First-principles data

* amorphous InGaZnO₄ surface model (OH coverage = 6.9 nm⁻²), band of the O-H stretch of weakly hydrogen-bonded OH bonded to Ga and In (one mode per cell) at the reacting site after the step O-Si(SiCl3)Cl2* + H2O → O-Si(SiCl3)Cl(OH)* + HCl (earlier: Si2Cl6 binds at O-H and loses Cl as HCl; SiCl3 = trichlorosilyl), 1.2 nm² cell: PBEsol (remark: such values missed their lab check in r2SCAN+rVV10; one small patch, and a learned potential made the glass; another conformer than in r2SCAN+rVV10; the product may have lower forms) vibrational frequency in the harmonic approximation 3472 cm⁻¹
* bare monoclinic HfO2(001), surface Hf atom (bonded to 5 O and H, and to 2 C of the adsorbate; 0.8 Å below the adsorbate-free surface's top heavy atom) beside intact adsorbed ZnEt2, coverage 0.95 per nm²: HSE06 ΔSCF on r2SCAN+rVV10 geometries (remark: its lab check passed, but had no case like this; the surface is metastable, as it has a lower form; its calibration, in a metal, may not carry over; less sure for a transition metal in a compound) EB(Hf 4f7/2) (adsorbate-free surface E_vac = 0, calibrated to one experimental line) 22.22 eV
* ditantalum carbide (P-3m1), vacancy-mediated Fe diffusion, on Ta's site, paired with a vacancy of Ta: RPBE on r2SCAN geometries (remark: not checked against measurements) Eb(solute–vacancy), with Eb > 0 for attraction 0.57 eV
* C (Fd-3m), B on C's site next to O on C's site, in its lowest form at each charge: r2SCAN (remark: the spin is unsure) (0/1-) acceptor level above the valence band 2.83 eV, dε(0/-1)/dP, referenced to the VBM 11 meV/GPa, linear pressure coefficient of E_CBM − ε(0/-1) -5 meV/GPa
* alpha-Al2O3 (R-3c), C on O's site next to La on Al's site, charge -1, spin 1/2, about C1 symmetry, nucleus: C with 3 Al at 1.89 to 1.96 Å and 1 La at 2.32 Å, part of the defect and with the most spin: HSE06 ¹³C hyperfine tensor eigenvalue with the smallest absolute value -23.8 MHz, middle principal component of the carbon-13 HFC tensor (ordered by magnitude) -24.1 MHz, largest-magnitude principal component of the carbon-13 HFC tensor 171 MHz, core spin-polarisation contribution to the ¹³C Fermi contact term -73.3 MHz
* acid dissociation C₄H₅O₅⁻ ⇌ C₄H₄O₅²⁻ + H⁺ in aqueous solution, ligand, in any protonation state: L-malate: LC-ωPBE-D3(BJ)/SMD//B3LYP-D4 with no outer waters and a literature proton hydration energy (remark: the same calculation in ωB97M-V/SMD missed its lab check; the method's mean absolute error on like measurements is 3.8 log units) pK_a at 25 °C 9.1
* aqueous-phase reaction in which H₂SO₅ oxidizes the Ge-H bond of a GeH₂(SiH₃)-H cluster used to model SiGe, 3 further explicit waters, etchant at 1 mol/L, its parts already together, one-step oxidation: PBE0-D3(BJ)/SMD//B3LYP-D4 (remark: this method missed its lab check; B3LYP-D4 and ωB97M-V disagree, so the saddle may be misplaced; ωB97M-V's barriers for Ge and SiGe are far above those from measured etch rates) ΔG‡ at 25 °C (maximum rise in G from the reactants or any prior minimum) 103.5 kJ/mol, common logarithm of the transition-state theory (TST) rate per bond per second with 1 molar pre-associated etchant at 25 °C -5.3
* AlN(0001), with NH2 on three in four of the top Al atoms and NH3 on the rest, one impact of a neutral 25 eV Ar atom, incident along the normal, aimed at a point 0.1 Å from the highest Al atom, on a line that passes 0.75 Å from H 0.6 Å above the top and 0.90 Å from H 0.5 Å above the top, slab at 0 K, depths below the host's highest atom, negative above it: r2SCAN molecular dynamics (remark: the total energy wasn't well conserved; one trajectory, not a mean) ΔPE at 1.2 fs -0.02 eV, ΔPE at 7.1 fs 0.18 eV, ΔPE at 13 fs 2.09 eV, ΔPE at 20.3 fs 8.46 eV, ΔPE at 32.4 fs 9.06 eV, ΔPE at 56.9 fs 14.32 eV
* a-InZnO (In:Zn = 5:1), O atom (bonded to 3 In and 1 Zn; 3.12 Å from the defect) at interstitial H (charge -1; as H on metal; nearest metals Zn at 1.8 Å, In at 2.0 Å, In at 3.3 Å, In at 3.3 Å and In at 3.4 Å): r2SCAN (remark: such values missed their lab check; a learned potential made the glass; usually not the lowest form at this charge) ¹⁷O QCC (C_Q) -1.89 MHz, electric field gradient asymmetry parameter 0.45
* rhombohedral LaAlO3 (R-3c), Mg on Al's site next to Si on Al's site, in its lowest form at each charge: HSEsol (remark: rough, as the host's stress is far from linear; not checked against measurements) dε(+1/0)/dP, referenced to the VBM -5 meV/GPa, linear pressure coefficient of E_CBM − ε(+1/0) -6 meV/GPa
* amorphous In-Ga-Zn oxide (In:Ga:Zn = 3:2:1), In atom (bonded to 5 O; 3.70 Å from the defect) at an O vacancy holding one H (charge -1; as H on metal; the missing O was bonded to 1 In, 1 Ga and 2 Zn; nearest metals Ga at 1.8 Å, Zn at 1.8 Å, In at 2.4 Å, Zn at 2.4 Å and Ga at 2.6 Å): LAK on r2SCAN geometries (remark: such values missed their lab check, which had only other elements; a learned potential made the glass; it may ionize in a larger cell; metals trap two of the electrons, and in HSE06 such forms are almost never as stable as charge +1) C_Q (e²qQ/h) of ¹¹⁵In 125 MHz
* aqueous-phase ligand substitution ([VO(C₂H₅NO₂)(OH)₂(H₂O)₂]⁺ + C₂H₅NO₂ → [VO₂(C₂H₅NO₂)₂(H₂O)]⁺ + 2 H₂O), ligand, in any protonation state: glycinate: ωB97M-V/SMD//B3LYP-D4 with no outer waters (remark: not checked against measurements, and ωB97M-V/SMD's mean absolute error on binding constants is 9.3 log units) common logarithm of the reaction equilibrium constant at 25 °C 5.1, standard free energy of reaction (ΔG°_r, 25 °C) -29.2 kJ/mol
* the reaction CH3CH2CH2CH2* → CH3CH2CH2CH* + H* on Mo/Si-terminated tetragonal MoSi2(110): harmonic transition-state theory on r2SCAN+rVV10//rev-vdW-DF2 (remark: the same calculation in rev-vdW-DF2 missed its lab check on barriers) log10 k_fwd (s⁻¹) at 200 °C 7.2, log10 k_fwd (s⁻¹) at 300 °C 8.2, log10 k_fwd (s⁻¹) at 400 °C 8.9, log10 of the reverse reaction rate per site in s⁻¹ at unit coverages and 300 °C 5.8
* individual Cr atom on the (110) surface of Rh: transition-state theory on RPBE with PBEsol's prefactor (remark: the same calculation in r2SCAN+rVV10 missed its lab check on barriers) hopping rate per path in the second easiest direction at 25 °C 3.1e-06 s⁻¹, hopping rate per path in the second easiest direction at 100 °C 0.011 s⁻¹, hopping rate per path in the second easiest direction at 250 °C 130 s⁻¹, hopping rate per path in the second easiest direction at 400 °C 23000 s⁻¹
* amorphous In-Ga-Zn oxide (In:Ga:Zn = 10:1:1), O atom (bonded to 2 In and 2 Zn; 2.64 Å from the defect) at an O vacancy (charge +2; the missing O was bonded to 2 In and 1 Zn; nearest metals Zn at 1.9 Å, In at 2.2 Å, In at 2.3 Å, In at 3.2 Å and In at 3.5 Å): r2SCAN (remark: such values missed their lab check; a learned potential made the glass) ¹⁷O QCC (C_Q) 3.13 MHz, electric field gradient asymmetry parameter 0.82
* elementary step CH₂CHC* + O* → CHCHC* + OH* on Pt(111): optB88-vdW//rev-vdW-DF2 (remark: the same calculation in rev-vdW-DF2 missed its lab check) activation energy Ea (reference: reactants adsorbed separately) 1.44 eV
* one gallium atom incorporated on the nickel sublattice of NiAl at 1.4 Å below the aluminum-terminated (100) face: rev-vdW-DF2 (remark: this method missed its lab check on pure metals; run without spin, though it may be magnetic; metastable, as the impurity lies over 1 eV lower away from the site; reference state: run without spin, though it may be magnetic) solute segregation energy (zero at the corresponding site 4.3 Å deep, negative where this site is more stable) -0.19 eV
* a (101) superlattice of rutile TiO2 and HfO2, 3 and 1 cation planes in turn, stress-free, space group Pc, the ideal rutile cell's axes: PBEsol (remark: not checked against measurements; the rutile cell can't hold a distortion that may lower it; functionals disagree on whether it's polar; undoped rutile TiO2 comes out much too soft) site-averaged Ti polar displacement δa 0.068 Å, average b-axis polar displacement of titanium atoms 0.000 Å, c component of the average Ti polar displacement 0.043 Å
* free-standing (100) slab of polar orthorhombic (Pca21) HfO₂ with 6 cation layers, polar axis c, 1×2 cell, bare, doped with 1 Nb for Hf and 1 N for O per 51 Å² cell, dopants in the middle layers: PBEsol on r2SCAN+rVV10 geometries (remark: not checked against measurements; the doped film is only metastable) ΔE_sol for host + monoclinic NbON → Nb-doped host + monoclinic HfO₂ 0.562 eV per Nb, magnitude of the dopant-induced change in the vacuum potential step across the slab 0.11 eV
* zinc-blende GaAs (F-43m), Ga on As's site next to a vacancy of As, charge 0, spin 1/2, about C1 symmetry, nucleus: As with 4 Ga at 2.45 to 2.50 Å, 4.12 Å from the atom with the most spin: DD-PBE0 on HSE06 geometries (remark: the isotropic part lacks core polarization) A_iso(⁷⁵As) 54.4 MHz, ⁷⁵As anisotropic hyperfine constant b (A∥ = a + 2b) 22.1 MHz
* amorphous HfO2 between TiN(001) electrodes, Ti vacancy (in the electrode's outer plane; nearest its centre are N at 2.2 Å, N at 2.2 Å and N at 2.2 Å) in a stack: PBEsol on r2SCAN geometries (remark: atoms' shifts narrowly missed their lab check; one small model of the interface; the stack has a lower, rebuilt form) defect-induced initial-state Ti 2p binding-energy shift averaged over 2 atoms 2.9 Å from the defect center 0.03 eV, average initial-state Ti 2p BE shift due to the defect for the 3 atoms in the lower-valued of 2 groups 3.0 Å from its center 0.01 eV, defect-induced initial-state Ti 2p binding-energy shift for one atom 3.0 Å from the defect center (higher-valued of 2 site types at that distance) 0.04 eV, Hf 4f ΔBE due to the defect (initial state, single atom, r = 3.1 Å from the defect centre) -0.37 eV, O 1s ΔBE due to the defect (initial state, single atom, r = 3.6 Å from the defect centre) -0.12 eV, N 1s ΔBE due to the defect (initial state, single atom, r = 3.6 Å from the defect centre) -0.04 eV
* hydroxylated anatase TiO₂(001) (4.7 terminal OH nm⁻²), reaction O-Ti(OiPr)3* → O-TiH(OiPr)2* + Me2C=O (β-hydride elimination; following O-H* + Ti(OiPr)4 → O-Ti(OiPr)3* + iPrOH; the grafted Ti is bonded to one O and one OH of the surface), 1.28 nm² cell: r2SCAN+rVV10 d_Ti-H (new bond, final state) 1.70 Å
* adsorbate-free Mo (110) facet, reacted SiH3(NEt2) (split into C4H11NSi (on Mo) and 2 × H (on Mo)), coverage 0.89 per nm²: r2SCAN on r2SCAN+rVV10 geometries (remark: other products may be lower) work function (WF) of the surface with the adsorbed species 3.68 eV
* Sb-doped In₂O₃ (Ia-3, 9.5×10²⁰ cm⁻³, 3.12% of In sites substituted), periodic array of neutral dopants, site beside 6 O, at the undoped r2SCAN lattice, site symmetry -3, no spin-orbit coupling: HSE06 on r2SCAN geometries (remark: this method missed its lab check; another form is close in energy, and other methods may prefer it) Burstein–Moss shift of the undoped host at the same electron concentration in the rigid-band approximation 1.735 eV, optical mass m_opt of the unperturbed host bands filled to the same electron concentration 0.440 m₀, unscreened plasma energy of the undoped host in the rigid-band approximation at the same electron concentration 2.45 eV
* gas-phase ion-pair formation e⁻ + Co(CO)(NO)(NMe3) → Co(CO)(NO)⁻ + NMe3⁺ + e⁻: ωB97M-V//ωB97X-D3(BJ) (remark: not checked against measurements; spin-contaminated) minimum energy thermochemically required for the reaction at 0 K 7.46 eV
* reaction Cu(hfac)(cod)(g) + 18/5 H2O(g) → Cu(s) + cod(g) + 14/5 CO2(g) + 11/10 C2H2(g) + 6 HF(g), cod: 1,5-cyclooctadiene, hfac: hexafluoroacetylacetonate: RPBE//rev-vdW-DF2 (remark: this method missed its lab check, putting depositions too far uphill) ΔE_rxn (electronic) -0.95 eV, Gibbs free energy change at 200 °C for gaseous reactants and products each at 1 bar -5.86 eV, Gibbs free energy change at 300 °C for gaseous reactants and products each at 1 bar -6.79 eV, Gibbs free energy change at 400 °C for gaseous reactants and products each at 1 bar -7.73 eV
* gas-phase Si₂H₆ activation by RhCl₃ through oxidative addition to yield Rh(SiH₃)₂Cl₃: PBE0-D3(BJ)//ωB97X-D3(BJ) (remark: the same calculation in ωB97M-V missed its lab check on activation energies; a ground state's spin is unsure; one step's saddle wasn't found in DFT) enthalpy of the transition state at 298 K relative to the separated reactants for step 2 of 2 on the triplet pathway -99.5 kJ/mol
* non-crystalline In–Ga–Zn oxide with [In]:[Ga]:[Zn] = 1:4:1, O atom (neighbours Ga at 1.84 Å (which has 5 O), Ga at 2.09 Å (6 O), In at 2.20 Å (5 O), Ga at 2.25 Å (4 O); 2.43 Å from the defect) at an O vacancy (charge 0; the missing O was bonded to 3 Ga; nearest metals Ga at 1.5 Å, Ga at 1.7 Å, Ga at 2.3 Å, Ga at 3.1 Å and Zn at 3.1 Å), 1 eV broadening, energy scale calibrated to ZnO's measured peak: r2SCAN with a full core hole (remark: not checked against measurements; a learned potential made the glass) O K-edge absorption cross section at the 1st of 4 peaks 0.93 Mb, absolute height of the 2nd of 4 peaks in the oxygen K-edge absorption spectrum 0.88 Mb, photoabsorption cross-section σ at the 3rd of 4 O K-edge peaks 0.99 Mb, O K-edge absorption cross section at the 4th of 4 peaks 0.40 Mb
* stibnite (antimony(III) sulfide), Rh replacing Sb (Rh_Sb), on the 4c site with 5 S neighbours at a mean 2.70 Å: DD-RSH-CAM (remark: this charge state isn't settled) Rh–S nearest-neighbour bond length for charge -4 2.32 Å, off-centre displacement of the Rh atom at charge -4 0.43 Å
* Ge on Si's site near the interface of pseudomorphic Si0.5Ge0.5 on Si(001), 0.7 Å into the Si from interface 1, at a site bonded to 1 Ge + 3 Si, Fermi level at the VBM of Si0.5Ge0.5, against Ge and Si: HSE06 (remark: one site in one model; not checked against measurements) E_form(q = 0) 0.04 eV
* cubic lanthanum(III) oxide, Al replacing La (Al_La), on the 24d site with 6 O neighbours at a mean 2.45 Å: HSE06 (remark: the carriers may be the host's own; a charge may not be stable; a further charge may be stable) highest stable charge state 2 e
* Ge-N scission by OH⁻ at an oxidized Ge nitride surface (aqueous, cluster model GeF₃-NHGe(OH)₃), 3 further explicit waters, etchant at 1 mol/L, associative path: LC-ωPBE-D3(BJ)/SMD//B3LYP-D4 (remark: this method missed its lab check; the change with temperature is unreliable) log10(k_Eyring/s⁻¹) per bond at 80 °C with 1 mol/L etchant 6.4